First-principles data

ZrB2 [P6/mmm], C interstitial defect (C(i)), most stable site, C next to 2 B
functional: DFT-r2SCAN
smallest ħω of the three localized C modes in a rigid host lattice: 59 meV
second-lowest of the three local vibrational mode energies of C (host atoms fixed): 64 meV
vibrational quantum hν of C in a rigid host (stiffest of three modes): 177 meV

Al3Ru2 [I4/mmm], migration of the C interstitial, at the highest saddle for diffusion along [001], C next to 2 Ru and 2 Al
functional: DFT-r2SCAN
ħω of C (softer of two modes perpendicular to the path, fixed host): 76 meV
vibrational quantum of C for the higher of two modes orthogonal to the reaction coordinate (rigid host): 109 meV

RuO2 [P42/mnm], interstitial C, most stable site, C next to 4 O
functional: DFT-r2SCAN
remark: run without spin, though r2SCAN would give the crystal moments
smallest ħω of the three localized C modes in a rigid host lattice: 108 meV
second-lowest of the three local vibrational mode energies of C (host atoms fixed): 112 meV
vibrational quantum hν of C in a rigid host (stiffest of three modes): 112 meV

NiSi2 [Fm-3m], C at a vacancy trap on the Ni sublattice, C next to 4 Si
functional: DFT-r2SCAN
smallest ħω of the three localized C modes in a rigid host lattice: 70 meV
second-lowest of the three local vibrational mode energies of C (host atoms fixed): 70 meV
vibrational quantum hν of C in a rigid host (stiffest of three modes): 90 meV